{"compound": "VKBr4Cl2", "space_group": "I-4m2, tetragonal", "method": "LDA", "remark": "doubtful: the cell and its end members may not have kept one structure", "energy of mixing from KVCl6 and KVBr6 in the F-43m structure [meV/atom]": -18.83}